Calculated properties

According to r2SCAN+rVV10, the reaction O-H* + MoOCl4 → O-MoOCl3* + HCl on amorphous WO₃ slab with a surface OH density of 4.1 per nm², modeling the native oxide on tungsten (slab cell with a surface area of 1.46 nm²) (remark: not checked against measurements; one patch of a glass that a learned potential made) has a reaction energy (from the separated reactants to the adsorbed products) of -0.56 eV, a reaction energy (from the separated reactants to the separated products) of -0.40 eV and a desorption energy of the gaseous product of 0.17 eV.
At the RPBE//rev-vdW-DF2 level, the reaction HCl* → Cl* + H* on Ni/Si-terminated NiSi(111) (remark: not checked against measurements) shows a reaction energy (each species adsorbed separately) of -1.82 eV.
According to r2SCAN+rVV10, the reaction Si-O + HF → Si-F + H-O of one molecule with one Si-O bond in normal-density amorphous SiO₂ generated by bond switching (one bond selected for low E_product, r = 1.64 Å, θ(Si–O–Si) = 143°, nearest neighbors of attacked Si: 4 O, of leaving O: 2 Si) (remark: this method missed its lab check on reaction energies; the glass is a bond-switching model) has a reaction energy (from the free gas and the empty glass, negative if favourable) of -1.28 eV.
According to rev-vdW-DF2, the reaction ScI3* + AlH2* → AlH2I* + ScI2* on Al/Sc-terminated Al3Sc(111) (remark: this method puts whole depositions too far uphill) has a reaction energy (each species adsorbed separately) of 1.09 eV.
According to RPBE//rev-vdW-DF2, the reaction SiClOCH(CH2N(CH3)2)(CH3)* → SiOCH(CH2N(CH3)2)(CH3)* + Cl* on Si-terminated NiSi2(111) (remark: not checked against measurements) has a reaction energy (each species adsorbed separately) of -0.20 eV.
According to rev-vdW-DF2//r2SCAN+rVV10, the reaction Ru(C6H6)(chd) → C12H13Ru* + H* (by C-H scission; Ru(C6H6)(chd) = (benzene)(1,3-cyclohexadiene)ruthenium) on bare Ru(0001) (1.01 nm² cell) (remark: not checked against measurements) has a reaction energy (from the separated reactants to the adsorbed products, with the surface annealed) of -3.08 eV.
According to optB88-vdW//rev-vdW-DF2, the surface reaction MoI₂_ads → MoI_ads + I_ads on single-crystal Mo(321) (remark: this method puts whole depositions too far uphill) has a reaction energy (each species adsorbed separately) of 0.04 eV.
According to optB88-vdW//rev-vdW-DF2, the decomposition of surface-bound SiF₃CH₃ to surface-bound CH₃ and SiF₃ on silicon-terminated tetragonal WSi₂(112) (remark: not checked against measurements) has a reaction energy (each species adsorbed separately) of -0.91 eV.
According to rev-vdW-DF2//r2SCAN+rVV10, the reaction [C5H13O2Si]* + Ru(tmm)(CO)3 → [C5H13O2Si]Ru(tmm)(CO)2* + CO (Ru(tmm)(CO)3 = tricarbonyl(trimethylenemethane)ruthenium) at a full inhibitor layer of trimethoxy(propyl)silane (bound by Si(nPr)(OMe)3 → SiC5H13O2* + CH2O* + ½ H2; 2.0 per nm²) on bare W(110) surface (slab cell with a surface area of 1.48 nm²) (remark: not checked against measurements; the separated products may be too high) has a reaction energy (from the separated reactants to the separated products) of 1.65 eV.
According to rev-vdW-DF2, the reaction Mo(HI)(NH)I2* → Mo(NH)I2* + HI* on Mo/N-terminated β-Mo2N(001) (remark: this method puts whole depositions too far uphill; a bond is so stretched that an adsorbate may be little more than its pieces; the program warned about an electronic state) has a reaction energy (each species adsorbed separately) of -0.17 eV.
According to r2SCAN+rVV10//rev-vdW-DF2, the reaction CoCl* + H* → Co* + HCl* on Co/Si-terminated CoSi2(110) (remark: this method puts whole depositions too far uphill) has a reaction energy (each species adsorbed separately) of 0.77 eV.
At the ωB97M-V//r2SCAN+rVV10 level, the reaction O-H* + O-Si(SiCl3)Cl2* → (O)2Si(SiCl3)Cl* + HCl (later ligand exchange; following O-H* + Si2Cl6 → O-Si(SiCl3)Cl2* + HCl; the grafted Si is bonded to one O and two OH of the surface; SiCl3 = trichlorosilyl) on hydroxylated α-Al₂O₃(0001) surface (15.3 bridging OH nm⁻²) (lateral cell area of 1.37 nm²) (remark: not checked against measurements; other bonds change too) shows a reaction energy (to the separated products) of 0.90 eV.
According to RPBE//rev-vdW-DF2, CHC(O)CCO(a) → CHC(C)O(a) + CO(a) on the iridium (211) surface (remark: not checked against measurements) has a reaction energy (each species adsorbed separately) of -2.02 eV.
According to rev-vdW-DF2, the reaction Ni(CH3N(CH3)CH2CHN(CH3)CH3)Cl2* → NiCl2* + CH3N(CH3)CH2CHN(CH3)CH3* on Ni-terminated δ-Ni2Si(100) (axes b < a < c) (remark: this method puts whole depositions too far uphill) has a reaction energy (each species adsorbed separately) of -0.41 eV.
At the r2SCAN+rVV10//rev-vdW-DF2 level, the elementary step SiCl₂N(CH₃)₂* → SiClN(CH₃)₂* + Cl* on the Si-terminated (011) surface of MnP-type RhSi (axes b < a < c) (remark: not checked against measurements) shows a reaction energy (each species adsorbed separately) of -0.36 eV.
At the RPBE//rev-vdW-DF2 level, CH₃C(CH₂)NC(CH₃)N(a) → CH₃C(CH₂)N(a) + CH₃CN(a) on the copper (111) surface (remark: not checked against measurements) shows a reaction energy (each species adsorbed separately) of 0.66 eV.